Computed values

gas-phase oxidative addition Ir(C2H4)(acac) + CH4 → IrH(C2H4)(acac)(CH3), acac: acetylacetonate; transition-state theory with Eckart tunneling on ωB97M-V//ωB97X-D3(BJ) (remark: this method missed its lab check on rates; in ωB97M-V at 300 °C it's limited by collisions, so only an upper bound; overstated, as the saddle lies below the reactants; may be far slower at low pressure); base-10 logarithm of the high-pressure-limit probability of reaction per collision at 100 °C 0.0; base-10 logarithm of the high-pressure-limit probability of reaction per collision at 200 °C 0.0; base-10 logarithm of the high-pressure-limit probability of reaction per collision at 300 °C 0.0; base-10 logarithm of the high-pressure-limit probability of reaction per collision at 400 °C 0.0
protolytic elimination of HF from WO(NH2)3F + NH3 to form WO(NH2)4 in the gas phase; transition-state theory with Eckart tunneling on ωB97M-V//ωB97X-D3(BJ) (remark: this method missed its lab check on rates); base-10 logarithm of the high-pressure-limit probability of reaction per collision at 100 °C -16.8; base-10 logarithm of the high-pressure-limit probability of reaction per collision at 200 °C -13.5; base-10 logarithm of the high-pressure-limit probability of reaction per collision at 300 °C -11.7; base-10 logarithm of the high-pressure-limit probability of reaction per collision at 400 °C -10.5
gas-phase reaction MoCp2 + Si(NH2)(OSiH3)3 → MoH(NHSi(OSiH3)3)Cp2, second reactant: a molecular model of an amino group on oxide; surface modeled: silicon oxynitride; transition-state theory with Eckart tunneling on ωB97M-V//ωB97X-D3(BJ) (remark: not checked against measurements; needs a change of spin, so may be far slower; another path, which needs no crossing of spins, may set the rate); log10 of the singlet-channel reaction efficiency k/k_coll at 100 °C in the high-pressure limit -14.3; log10 of the singlet-channel reaction efficiency k/k_coll at 200 °C in the high-pressure limit -13.2; log10 of the singlet-channel reaction efficiency k/k_coll at 300 °C in the high-pressure limit -12.3; log10 of the singlet-channel reaction efficiency k/k_coll at 400 °C in the high-pressure limit -11.7
formation of Al(CH2)(CH3)2 and CHF3 from Al(CH3)3 and CF3 via gas-phase abstraction; transition-state theory with Eckart tunneling on ωB97M-V//ωB97X-D3(BJ); base-10 logarithm of the high-pressure-limit probability of reaction per collision at 100 °C -8.2; base-10 logarithm of the high-pressure-limit probability of reaction per collision at 200 °C -7.6; base-10 logarithm of the high-pressure-limit probability of reaction per collision at 300 °C -7.2; base-10 logarithm of the high-pressure-limit probability of reaction per collision at 400 °C -6.9
gas-phase ligand exchange Rh(EtCp)(chd) + AlH3 → RhH(chd) + AlH2(EtCp), chd: 1,3-cyclohexadiene; transition-state theory with Eckart tunneling on ωB97M-V//ωB97X-D3(BJ) (remark: not checked against measurements; in ωB97M-V at 300 °C it's limited by the products' separation, so only an upper bound); base-10 logarithm of the high-pressure-limit probability of reaction per collision at 100 °C -18.2; base-10 logarithm of the high-pressure-limit probability of reaction per collision at 200 °C -13.8; base-10 logarithm of the high-pressure-limit probability of reaction per collision at 300 °C -10.8; base-10 logarithm of the high-pressure-limit probability of reaction per collision at 400 °C -8.8
protolytic elimination of HF from TaHF4 + H2 to form TaH2F3 in the gas phase; transition-state theory with Eckart tunneling on ωB97M-V//ωB97X-D3(BJ) (remark: this method missed its lab check on rates); base-10 logarithm of the high-pressure-limit probability of reaction per collision at 100 °C -25.7; base-10 logarithm of the high-pressure-limit probability of reaction per collision at 200 °C -21.0; base-10 logarithm of the high-pressure-limit probability of reaction per collision at 300 °C -17.9; base-10 logarithm of the high-pressure-limit probability of reaction per collision at 400 °C -15.7
the gas-phase oxidative addition Rh(hfac)(CO) + HCl → RhH(hfac)Cl(CO), hfac: hexafluoroacetylacetonate; transition-state theory with Eckart tunneling on ωB97M-V//ωB97X-D3(BJ) (remark: this method missed its lab check on rates; in ωB97M-V at 300 °C it's limited by collisions, so only an upper bound; overstated, as the saddle lies below the reactants; may be far slower at low pressure); base-10 logarithm of the high-pressure-limit probability of reaction per collision at 100 °C 0.0; base-10 logarithm of the high-pressure-limit probability of reaction per collision at 200 °C 0.0; base-10 logarithm of the high-pressure-limit probability of reaction per collision at 300 °C 0.0; base-10 logarithm of the high-pressure-limit probability of reaction per collision at 400 °C -0.1
the gas-phase ligand exchange GaF3 + GeH4 → GaHF2 + GeH3F; transition-state theory with Eckart tunneling on ωB97M-V//ωB97X-D3(BJ) (remark: not checked against measurements); base-10 logarithm of the high-pressure-limit probability of reaction per collision at 100 °C -6.9; base-10 logarithm of the high-pressure-limit probability of reaction per collision at 200 °C -6.1; base-10 logarithm of the high-pressure-limit probability of reaction per collision at 300 °C -5.6; base-10 logarithm of the high-pressure-limit probability of reaction per collision at 400 °C -5.2
gas-phase protolysis WH2Cp2 + H2O2 → WH(OOH)Cp2 + H2; transition-state theory with Eckart tunneling on ωB97M-V//ωB97X-D3(BJ) (remark: this method missed its lab check on rates); base-10 logarithm of the high-pressure-limit probability of reaction per collision at 100 °C -32.7; base-10 logarithm of the high-pressure-limit probability of reaction per collision at 200 °C -26.8; base-10 logarithm of the high-pressure-limit probability of reaction per collision at 300 °C -22.8; base-10 logarithm of the high-pressure-limit probability of reaction per collision at 400 °C -20.0
protolytic elimination of CH3OH from Hf(CH3O)3(NH2) + NH3 to form Hf(CH3O)2(NH2)2 in the gas phase; transition-state theory with Eckart tunneling on ωB97M-V//ωB97X-D3(BJ) (remark: this method missed its lab check on rates); base-10 logarithm of the high-pressure-limit probability of reaction per collision at 100 °C -9.7; base-10 logarithm of the high-pressure-limit probability of reaction per collision at 200 °C -8.4; base-10 logarithm of the high-pressure-limit probability of reaction per collision at 300 °C -7.7; base-10 logarithm of the high-pressure-limit probability of reaction per collision at 400 °C -7.2
protolytic elimination of HF from NbCl2F3 + HCl to form NbCl3F2 in the gas phase; transition-state theory with Eckart tunneling on ωB97M-V//ωB97X-D3(BJ) (remark: this method missed its lab check on rates); base-10 logarithm of the high-pressure-limit probability of reaction per collision at 100 °C -8.5; base-10 logarithm of the high-pressure-limit probability of reaction per collision at 200 °C -7.6; base-10 logarithm of the high-pressure-limit probability of reaction per collision at 300 °C -7.0; base-10 logarithm of the high-pressure-limit probability of reaction per collision at 400 °C -6.5
the gas-phase abstraction Rh(C2H4)2(acac) + Br → Rh(CH3C(O)CHC(CH2)O)(C2H4)2 + HBr, acac: acetylacetonate; transition-state theory with Eckart tunneling on ωB97M-V//ωB97X-D3(BJ) (remark: not checked against measurements; the pair may be trapped as a complex); base-10 logarithm of the high-pressure-limit probability of reaction per collision at 100 °C -8.2; base-10 logarithm of the high-pressure-limit probability of reaction per collision at 200 °C -6.9; base-10 logarithm of the high-pressure-limit probability of reaction per collision at 300 °C -6.1; base-10 logarithm of the high-pressure-limit probability of reaction per collision at 400 °C -5.5
protolytic elimination of CH4 from SiHF(CH3)2 + HF to form SiHF2CH3 in the gas phase; transition-state theory with Eckart tunneling on ωB97M-V//ωB97X-D3(BJ) (remark: this method missed its lab check on rates); base-10 logarithm of the high-pressure-limit probability of reaction per collision at 100 °C -21.1; base-10 logarithm of the high-pressure-limit probability of reaction per collision at 200 °C -17.6; base-10 logarithm of the high-pressure-limit probability of reaction per collision at 300 °C -15.3; base-10 logarithm of the high-pressure-limit probability of reaction per collision at 400 °C -13.7
the gas-phase ligand exchange TiCpCl3 + AlH3 → TiHCl3 + AlH2Cp; transition-state theory with Eckart tunneling on ωB97M-V//ωB97X-D3(BJ) (remark: not checked against measurements; in ωB97M-V at 300 °C it's limited by the products' separation, so only an upper bound; one step's saddle wasn't found in DFT); base-10 logarithm of the high-pressure-limit probability of reaction per collision at 100 °C -13.3; base-10 logarithm of the high-pressure-limit probability of reaction per collision at 200 °C -10.2; base-10 logarithm of the high-pressure-limit probability of reaction per collision at 300 °C -8.4; base-10 logarithm of the high-pressure-limit probability of reaction per collision at 400 °C -7.6
gas-phase reaction Hf(CH3O)(MeCp)2(CH3) + HOSiH2OSiH2OH → Hf(OSiH2OSiH2OH)(CH3O)(MeCp)(CH3) + MeCpH, path: direct proton transfer from the second OH; second reactant: a molecular model of a pair of neighbouring silanols; surface modeled: silica; MeCpH: 1-methylcyclopentadiene; transition-state theory with Eckart tunneling on ωB97M-V//ωB97X-D3(BJ) (remark: not checked against measurements; part of the path wasn't followed, so the barrier may be higher); base-10 logarithm of the high-pressure-limit probability of reaction per collision at 100 °C -11.8; base-10 logarithm of the high-pressure-limit probability of reaction per collision at 200 °C -11.1; base-10 logarithm of the high-pressure-limit probability of reaction per collision at 300 °C -10.5; base-10 logarithm of the high-pressure-limit probability of reaction per collision at 400 °C -10.1
the gas-phase protolysis Ir(EtCp)(CO)2 + HCOOH → Ir(HCOO)(CO)2 + EtCpH, EtCpH: 1-ethylcyclopentadiene; transition-state theory with Eckart tunneling on ωB97M-V//ωB97X-D3(BJ) (remark: this method missed its lab check on rates; part of the path wasn't followed, so the barrier may be higher); base-10 logarithm of the high-pressure-limit probability of reaction per collision at 100 °C -19.5; base-10 logarithm of the high-pressure-limit probability of reaction per collision at 200 °C -16.7; base-10 logarithm of the high-pressure-limit probability of reaction per collision at 300 °C -14.9; base-10 logarithm of the high-pressure-limit probability of reaction per collision at 400 °C -13.5
bimolecular gas-phase exchange SnH2(CH3)2 + BH3 → SnH3(CH3) + BH2CH3; transition-state theory with Eckart tunneling on ωB97M-V//ωB97X-D3(BJ) (remark: not checked against measurements); base-10 logarithm of the high-pressure-limit probability of reaction per collision at 100 °C -8.6; base-10 logarithm of the high-pressure-limit probability of reaction per collision at 200 °C -7.7; base-10 logarithm of the high-pressure-limit probability of reaction per collision at 300 °C -7.0; base-10 logarithm of the high-pressure-limit probability of reaction per collision at 400 °C -6.6
bimolecular gas-phase exchange WO2Cl2 + SiH(CH3)3 → WH(O)2Cl + SiCl(CH3)3; transition-state theory with Eckart tunneling on ωB97M-V//ωB97X-D3(BJ) (remark: not checked against measurements); base-10 logarithm of the high-pressure-limit probability of reaction per collision at 100 °C -15.9; base-10 logarithm of the high-pressure-limit probability of reaction per collision at 200 °C -13.7; base-10 logarithm of the high-pressure-limit probability of reaction per collision at 300 °C -12.3; base-10 logarithm of the high-pressure-limit probability of reaction per collision at 400 °C -11.3
the gas-phase abstraction Cu(P(CH3)3)(acac) + CH3 → Cu(CH3C(O)CHC(CH2)O)(P(CH3)3) + CH4, acac: acetylacetonate; transition-state theory with Eckart tunneling on ωB97M-V//ωB97X-D3(BJ) (remark: not checked against measurements); base-10 logarithm of the high-pressure-limit probability of reaction per collision at 100 °C -9.1; base-10 logarithm of the high-pressure-limit probability of reaction per collision at 200 °C -8.2; base-10 logarithm of the high-pressure-limit probability of reaction per collision at 300 °C -7.5; base-10 logarithm of the high-pressure-limit probability of reaction per collision at 400 °C -7.0
the gas-phase ligand exchange MoO2(acac)2 + Al(CH3)3 → MoO2(acac)(CH3) + Al(acac)(CH3)2, acac: acetylacetonate; transition-state theory with Eckart tunneling on ωB97M-V//ωB97X-D3(BJ) (remark: not checked against measurements; overstated, as the saddle lies below the reactants); base-10 logarithm of the high-pressure-limit probability of reaction per collision at 100 °C -5.2; base-10 logarithm of the high-pressure-limit probability of reaction per collision at 200 °C -5.6; base-10 logarithm of the high-pressure-limit probability of reaction per collision at 300 °C -5.7; base-10 logarithm of the high-pressure-limit probability of reaction per collision at 400 °C -5.8
protolytic elimination of CH4 from SiHCl(CH3)2 + H2 to form SiH2ClCH3 in the gas phase; transition-state theory with Eckart tunneling on ωB97M-V//ωB97X-D3(BJ) (remark: this method missed its lab check on rates); base-10 logarithm of the high-pressure-limit probability of reaction per collision at 100 °C -42.5; base-10 logarithm of the high-pressure-limit probability of reaction per collision at 200 °C -34.4; base-10 logarithm of the high-pressure-limit probability of reaction per collision at 300 °C -29.1; base-10 logarithm of the high-pressure-limit probability of reaction per collision at 400 °C -25.3
protolytic elimination of CH4 from SiH(CH3)2(OH) + H2O to form SiH(CH3)(OH)2 in the gas phase; transition-state theory with Eckart tunneling on ωB97M-V//ωB97X-D3(BJ) (remark: this method missed its lab check on rates); base-10 logarithm of the high-pressure-limit probability of reaction per collision at 100 °C -27.9; base-10 logarithm of the high-pressure-limit probability of reaction per collision at 200 °C -23.3; base-10 logarithm of the high-pressure-limit probability of reaction per collision at 300 °C -20.2; base-10 logarithm of the high-pressure-limit probability of reaction per collision at 400 °C -18.0
gas-phase oxygen transfer Ir(EtCp)(CO) + N2O → IrO(EtCp)(CO) + N2; transition-state theory with Eckart tunneling on ωB97M-V//ωB97X-D3(BJ) (remark: this method missed its lab check on rates; needs a change of spin, so may be far slower; another path, which needs no crossing of spins, may set the rate; overstated, as the saddle lies below the reactants; strong spin-orbit coupling is left out; a far lower saddle may exist); log10 of the singlet-channel reaction efficiency k/k_coll at 100 °C in the high-pressure limit -3.0; log10 of the singlet-channel reaction efficiency k/k_coll at 200 °C in the high-pressure limit -3.6; log10 of the singlet-channel reaction efficiency k/k_coll at 300 °C in the high-pressure limit -4.0; log10 of the singlet-channel reaction efficiency k/k_coll at 400 °C in the high-pressure limit -4.3
bimolecular gas-phase exchange NbI5 + SiCl4 → NbClI4 + SiCl3I; transition-state theory with Eckart tunneling on ωB97M-V//ωB97X-D3(BJ) (remark: not checked against measurements); base-10 logarithm of the high-pressure-limit probability of reaction per collision at 100 °C -20.0; base-10 logarithm of the high-pressure-limit probability of reaction per collision at 200 °C -17.1; base-10 logarithm of the high-pressure-limit probability of reaction per collision at 300 °C -15.1; base-10 logarithm of the high-pressure-limit probability of reaction per collision at 400 °C -13.8